formula & symmetry & theory & refractive index (RI) & Δn \\
\hline
BiGaO$_3$ & Cm, no. 8 & r2SCAN, of the electrons alone & 2.254 & 0.214 \\
K2CdSnS4 & I-4 & r2SCAN, of the electrons alone, at long wavelengths & 2.048 & 0.092 \\
LiBiO3 & R-3 & r2SCAN, of the electrons alone & 2.116 & 0.299 \\
cryolite-type sodium yttrium chloride & - & r2SCAN, of the electrons alone, at long wavelengths & 1.627 & 0.010 \\